First-principles data

formula	symmetry	system	method	remark	result	measured
polar orthorhombic (Pca21) ZrO2 with Er on 6.25% of the cation sites and compensating vacancies on 1.56% of the O sites	-	(111) film at -2% biaxial strain, one quasi-random Zr30Er2O63 cell, uniform polarization reversal with oxygen crossing the cation planes, through Pbcm	PBEsol	not checked against measurements	switching barrier Eb 124.4 meV per formula unit; energy difference between the reversed and initial states at fixed dopant positions 7.2 meV per formula unit; switched charge density along c divided by two (Ps) 65.8 μC/cm²	-
reactant complex of the gas-phase reaction Mo(MeCp)(CO)(NO) + SiH(OSiH3)3 → MoH(Si(OSiH3)3)(MeCp)(CO)(NO)	-	singlet; second reactant: a molecular model of a hydride; surface modeled: silica	r²SCAN-D4//ωB97X-D3(BJ)	not checked against measurements	relative enthalpy ΔH at 298 K (isolated reactants taken as zero) -164.6 kJ mol⁻¹	-
amorphous ternary oxide containing gallium and zinc in a mole ratio of 1 to 2	-	O atom (bonded to 2 Ga and 1 Zn at 1.84 to 1.95 Å), sample 7, generated by quenching, no defect introduced	HSE06 on r²SCAN geometries	such values missed their lab check; a learned potential made the glass	oxygen-17 quadrupolar coupling C_Q 4.66 MHz	-
post-reaction complex of the gas-phase protolysis Rh(CH2CHCH2)(CO)2 + PH3 → Rh(PH2)(CO)2 + CH3CHCH2	-	multiplicity: singlet	ωB97X-D3(BJ)	-	hydrogen–carbon distance for the bond that the reaction forms 1.10 Å; Mayer bond order of the H–C bond formed in the reaction 0.96	-
Zn(C2H5)2 adsorbed on the (111) surface of Ir precovered with 2.5 Me-amd per nm²	-	1.61 nm² cell, Me-amd: N,N'-dimethylacetamidinate	rev-vdW-DF2	this method missed its lab check on clean surfaces; an adsorbed state may be short-lived; it may split as it lands; the clean surface's cell may differ in width	adsorption energy relative to that on the clean surface (positive = destabilized) 0.73 eV	-
SiO2 on Si(001)	-	Si dangling bond (backed by three Si, a centre of the Pb family) near the interface, 0.9 Å into the Si from interface 1, total charge -1, reaction: Si-H + H in a bond of the channel → bare Si + H2	r²SCAN	one path at one site in one model; the bonds that change differ from those named; the same calculation in HSE06 missed its lab check	activation energy of the reverse reaction 0.52 eV	-
non-crystalline In–Ga–Zn oxide with [In]:[Ga]:[Zn] = 2:1:2	-	Zn atom (neighbours O at 1.92, 1.96, 1.98 and 2.04 Å; nearest metal Ga at 3.25 Å; 3.1 Å from the defect) at interstitial H (charge +1; as a hydroxyl; nearest metals Zn at 2.4 Å, In at 2.7 Å, In at 2.7 Å, In at 2.8 Å and Zn at 2.9 Å)	r²SCAN	such values missed their lab check; a learned potential made the glass	⁶⁷Zn C_Q -13.5 MHz; electric field gradient asymmetry parameter 0.19	-
uncovered (110) face of molybdenum	-	band of the in-plane vibration of H bonded to three Mo (mixed with the up-and-down vibration of H bonded to three Mo; the 3rd highest in wavenumber of 3 such; one mode per cell) at the reacting site after the step SiH2* → SiH* + H* (earlier: SiH4 dissociates at its bond to H, then the fragment gives H to the face), computational cell 1.1 nm² in area	r²SCAN+rVV10	such values missed their lab check in r2SCAN+rVV10; the product may have lower forms	harmonic frequency 803 cm⁻¹; harmonic freq. (deuterated, H → D) 568 cm⁻¹	-
Si(111), with one H on each top Si atom	-	etch step (*Si)GeHCl2 + H(g) → *Si• + GeH2Cl2(g) (H• breaking the last Ge-Si back bond, from the Ge side), 1.15 nm² cell	r²SCAN+rVV10	not checked against measurements	E_ads = E(surface + reactant) − E(surface) − E(reactant) -0.05 eV; ΔE (separated reactants → separated products) -0.66 eV	-
β-Si3N4(0001) with respective NH2 and NH surface densities of 6.0 and 6.0 nm⁻²	-	reaction N-AlMe(OiPr)* + N2H4 → N-Al(OiPr)(NHNH2)* + CH4 (co-reactant's ligand exchange; following N-H* + AlMe2(OiPr) → N-AlMe(OiPr)* + CH4; the grafted Al is bonded to one N and two NH2 of the surface), simulation box cross-sectional area: 1.50 nm2	transition-state theory on HSE06-D3(BJ)//r²SCAN+rVV10 with a ωB97M-V cluster correction	r2SCAN+rVV10 missed its lab check on barriers; a lower path may exist	log10 k for the surface reaction of the adsorbed reactant (k in s⁻¹, 300 °C) 1.2; log10 k for the surface reaction of the adsorbed reactant (k in s⁻¹, 400 °C) 3.0	-
added Co atom in a-Y2Si2O7	-	charge q = -1, EF − E_VBM = Eg/2, mean of the per-cell minimum-energy sites	r²SCAN+rVV10 on r²SCAN geometries	not checked against measurements; a learned potential made the glass; the glass settled further in some cells	solution energy relative to bulk Co 3.67 eV; solution energy referenced to the isolated Co atom -1.22 eV	-
gas-phase ligand exchange Ir(Me-amd)(CO)2 + Al(CH3)3 → Ir(CH3)(CO)2 + Al(Me-amd)(CH3)2	-	Me-amd: N,N'-dimethylacetamidinate	ωB97X-D3(BJ)	-	d(Ir-N) for the reacting bond of reactant 1 2.08 Å; Mayer bond order in reactant 1 of the Ir–N bond involved in the reaction 1.02; Hirshfeld charge of Ir in the first reactant 0.06 e; Al–C interatomic distance for the bond undergoing reaction in the second reactant 1.96 Å; Mayer bond order in reactant 2 of the Al–C bond involved in the reaction 1.05; q_Hirshfeld(Al) in reactant 2 0.59 e	-
cubic Y2O3	-	Zn substituting for Y, charge -2, spin 1/2, on the Y site with 6 O at a mean 2.28 Å, about C1 symmetry, nucleus: O with 1 Zn at 2.00 Å and 3 Y at 2.24 to 2.29 Å, 2.0 Å from the atom with the most spin	r²SCAN on HSE06 geometries	this charge is never the stable one; in a test radical the isotropic part was over 25% off the all-electron value	¹⁷O isotropic hyperfine coupling constant -43.0 MHz; anisotropic part b of the ¹⁷O hyperfine interaction (A∥ = a_iso + 2b) -7.17 MHz	-
cubic NiAl	Pm-3m, No. 221	Bi diffusion via vacancies, from substitutional Bi on the Ni sublattice plus an Ni vacancy, the most stable pair having Bi on an Al site	RPBE on r²SCAN geometries	not checked against measurements; may not be converged with the cell's size; the host rearranges differently round the pair and the lone vacancy	binding energy of the solute–vacancy pair (positive values mean binding) 0.65 eV	-
A-La2O3	-	Al–Sr complex (Al_La–Sr_La), charge 0, spin 1/2, about C1 symmetry, nucleus: O with 1 Al at 1.79 Å and 3 La at 2.49 to 3.24 Å, 2.74 Å from the atom with the most spin	HSE06	a lower, rearranged state exists	local p-channel spin population (PAW-sphere projection) 0.099 electrons	-
the gas-phase protolysis BBr3 + H2O2 → BBr2OOH + HBr	-	-	CCSD(T)//ωB97X-D3(BJ)	-	molar reaction enthalpy ΔrH at T = 298 K -58.4 kJ mol⁻¹	-
hydroxylated α-Al2O3(0001), with 15.3 bridging OH per nm²	-	intact adsorbed Hf(MeCp)2Me(OMe), coverage 0.73 per nm²	r²SCAN on r²SCAN+rVV10 geometries	-	adsorption-induced vacuum level shift ΔE_vac (relative to the surface without adsorbate) 0.13 eV	-
tetragonal W5Si3	I4/mcm, No. 140	W5Si3-type	RPBE	-	lattice constant a 9.704 Å; cell parameter along the c axis 4.996 Å	a = 9.605, c = 4.964 Å (W5Si3 type)
the reaction Ta(CH3)2(NH)Cl2* + H* → Ta(CH3)(NH)Cl2* + CH4* on N-terminated ε-TaN(10-11)	-	-	optB88-vdW//rev-vdW-DF2	the same calculation in rev-vdW-DF2 missed its lab check; a lower path, on which other bonds change too, may exist; the barrier may be far too high, as the path may not begin at the reactant's lowest pose	E_act vs. separately adsorbed reactants 2.14 eV	-
AlP	F-43m	in tension along [110], other stresses relaxed	r²SCAN	-	ε_trans along [001] at ε_axial = +30% -20.6 %	-
cubic Ag	Fm-3m, No. 225	migration of the N interstitial	RPBE on rescaled r²SCAN geometries	the same calculation in r2SCAN missed its lab check on diffusivities	classical energy barrier to three-dimensional migration (no ZPE) 0.53 eV; Em for 3D diffusion (incl. r2SCAN ZPE) 0.52 eV	-
amorphous InGaZnO4 surface with 6.9 OH groups per nm²	-	band of the bend of OH bonded to two Zn (the higher in wavenumber of 2 such; one mode per cell) at the reacting site after the step O-H* + O-AlMe2* → (O)2AlMe* + CH4 (earlier: AlMe3 monomer binds at O-H and loses Me as CH4), computational cell 1.2 nm² in area	PBEsol	not checked against measurements; one small patch, and a learned potential made the glass; another conformer than in r2SCAN+rVV10; the product may have lower forms	IR intensity per cell with the field normal to the surface 1.7 km/mol	-
the gas-phase insertion Sn(CH3)4 + SiF2 → Sn(SiF2CH3)(CH3)3	-	-	transition-state theory with Eckart tunneling on PBE0-D3(BJ)//ωB97X-D3(BJ)	the same calculation in ωB97M-V missed its lab check on rates; may be far slower at low pressure	log₁₀ of the rate coefficient in cm³ molecule⁻¹ s⁻¹ at 100 °C in the high-pressure limit -23.1; log₁₀ of the rate coefficient in cm³ molecule⁻¹ s⁻¹ at 200 °C in the high-pressure limit -21.3; log₁₀ of the rate coefficient in cm³ molecule⁻¹ s⁻¹ at 300 °C in the high-pressure limit -20.0; log₁₀ of the rate coefficient in cm³ molecule⁻¹ s⁻¹ at 400 °C in the high-pressure limit -19.1	-
amorphous ternary oxide containing gallium and zinc in a mole ratio of 5 to 1	-	O atom (neighbours Ga at 1.85 Å (which has 4 O), Ga at 1.96 Å (4 O), Zn at 2.01 Å (4 O), Ga at 2.25 Å (5 O); 3.12 Å from the defect) at an O vacancy (charge +2; the missing O was bonded to 1 Ga and 2 Zn; nearest metals Ga at 2.3 Å, Zn at 2.9 Å, Ga at 2.9 Å, Zn at 2.9 Å and Ga at 3.3 Å), 1 eV line broadening, absolute energy scale set by the measured peak of ZnO	r²SCAN with a full core hole	not checked against measurements; a learned potential made the glass	oxygen K-edge photoabsorption cross section at peak 1 of 4 1.42 Mb; oxygen K-edge photoabsorption cross section at peak 2 of 4 0.68 Mb; maximum cross-section of the 3rd of 4 peaks in the O K-edge absorption spectrum 0.62 Mb; O K-edge XAS peak cross-section (peak 4 of 4) 0.53 Mb	-
2H-phase WS2 (P63/mmc) with 4.17% Fe-for-W substitution (dopant concentration 7.7×10²⁰ cm⁻³)	-	bulk layered crystal, ordered array of neutral dopants, lattice fixed at undoped r2SCAN+rVV10, site symmetry -6m2, no SOC	r²SCAN on r²SCAN+rVV10 geometries	not checked against measurements; another form is close in energy, and other methods may prefer it; the valence band edge is ill-defined	change in energy with doping of the lowest level split from the top of the valence band, for majority spin -0.243 eV; weight of the valence band maximum (VBM) state in its lowest split level, majority spin 60 %; ΔE_VBM (doped − undoped, 2nd-lowest sublevel, maj. spin) 0.494 eV; share of the valence-band-edge spectral weight in its second-lowest split component (majority spin) 36 %	-
gaseous MoCl5(OMe2)	-	name: pentachloro(dimethyl ether)molybdenum	binary-encounter-Bethe (BEB) theory on G0W0 levels//ωB97X-D3(BJ)	not checked against measurements	electron-impact ionization rate constant (Maxwellian EEDF, Te = 2 eV) 6.9e-16 m³/s; electron-impact ionization rate constant (Maxwellian EEDF, Te = 3 eV) 6.1e-15 m³/s; electron-impact ionization rate constant (Maxwellian EEDF, Te = 5 eV) 4.2e-14 m³/s; electron-impact ionization rate constant (Maxwellian EEDF, Te = 10 eV) 2.2e-13 m³/s	-
gas-phase dissociative electron attachment e⁻ + ZrF4(NCMe) → ZrF3(NCMe)⁻ + F	-	NCMe: acetonitrile	B2GP-PLYP-D3(BJ)//ωB97X-D3(BJ)	not checked against measurements	thermochemical reaction threshold ΔE(0 K) 4.25 eV	-
subsurface interstitial N under the Ru(10-11) surface	-	1.5 N atoms/nm², most stable site 2.15 to 4.3 Å deep	rev-vdW-DF2	-	maximal displacement magnitude among host atoms 0.16 Å; host deformation energy 0.84 eV	-
the reaction Si2Cl6* → 2 SiCl3* on Si-terminated CoSi2(111) precovered with 5.4 CH2CHCH2 per nm²	-	1.12 nm² cell	optB88-vdW//rev-vdW-DF2	the same calculation in rev-vdW-DF2 missed its lab check on clean surfaces' barriers; the surface itself rearranges; no saddle, and the path may rise further	Ea along the proposed path (from the adsorbed reactant) 2.28 eV; peak energy of the proposed reaction pathway with respect to the gaseous reactant 1.44 eV	-
amorphous ternary oxide containing indium and zinc in a mole ratio of 2 to 1	-	In atom (bonded to 5 O; 3.97 Å from the defect) at two interstitial H from a split H2 (charge 0; as one H on metal and a hydroxyl; the metals nearest to either H are Zn at 1.6 Å, Zn at 1.7 Å, In at 2.6 Å, Zn at 2.6 Å and In at 2.6 Å)	LAK on r²SCAN geometries	such values missed their lab check, which had only other elements; a learned potential made the glass	indium-115 quadrupolar coupling C_Q -65 MHz	-
Nb-O bond breaking by F⁻(aq) in Nb2O5 modeled as a NbO(OH)2-ONbO(OH)2 cluster	-	plus 3 explicit H2O, etchant conc. 1 M, route beginning with attachment of the incoming group to the metal	PBE0-D3(BJ)/SMD//B3LYP-D4	this method missed its lab check; the change with temperature is unreliable; rough, as its top isn't a saddle; the metal has fewer neighbors than in many solids, so may react far more easily than its film; the metal may hold too few waters; ωB97M-V's barriers on metals are below measured ones; forms with a further bridge, which can be much lower, were left out	log₁₀(k_TST/s⁻¹) per bond (80 °C, [etchant] = 1 M) 7.4	-
MgAl2O4 (amorphous)	-	one N2 molecule, at one cell's bottleneck, in a ring of 5 Al, 1 Mg and 6 O atoms, centred 1.71 Å from the nearest atom of the undisturbed glass, closest contact N to O 2.21 Å	transition-state theory on r²SCAN+rVV10	not checked against measurements; a learned potential made the glass; bonds of the glass change; the gas is partly an ion, which semilocal DFT favours; a lower path may be missing; uncertain by an order of magnitude or more; a real film may be far more permeable	log_10 of the 25 °C dilute-gas permeability through that cell, expressed in mol s⁻¹ m⁻¹ Pa⁻¹ -78.7; log_10 of the 200 °C dilute-gas permeability through that cell, expressed in mol s⁻¹ m⁻¹ Pa⁻¹ -55.5; log_10 of the 400 °C dilute-gas permeability through that cell, expressed in mol s⁻¹ m⁻¹ Pa⁻¹ -43.6	-